Calculated properties

| crystal | space group | functional | remark | formation energy [eV/atom] |
|---|---|---|---|---|
| NaAlSi | P-6m2 | HSE06 | doubtful: it includes the strain energy of another functional's geometry | 0.01 |
| monoclinic SnSi2Ge3N8 | Pm | PET-OMAD-S+D3(BJ) (machine-learned potential) | - | -0.51 |
| tetragonal SrCdSi | I-4m2 | TM | - | -0.32 |
| Mo2RuAl | Immm | WC | - | -0.28 |